Compound  System  Theory  Remark  Adsorption energy, negative when adsorption is favourable [eV]
EtI adsorbed on amorphous SiO2 with 4.1 Si-CH3 per nm²  molecularly adsorbed at 0.69 per nm²  rev-vdW-DF2//r2SCAN+rVV10  not checked against measurements; one small patch, and a learned potential made the glass  -0.48